First-principles data

Calculations on the recoil ejection of Hf from the surface of hydroxylated m-HfO<sub>2</sub> (001) with bridging OH at 7.6 per nm² (kick along the outward normal to the Hf atom, which has 6 Hf-O bonds to the surface and lies 1.70 Å below the highest atom, 1.06 nm² cell at 0 K, one trajectory after a recoil of 12.63 eV, the departing fragment being the kicked atoms with any ligands that hung on them, less any that have broken away) with r²SCAN molecular dynamics (remark: may be off, as the trajectory didn't conserve energy well) yield a greatest force pulling the departing fragment back of 6.76 eV/Å and a rise of the leaving fragment at the point of greatest force pulling it back of 0.48 Å.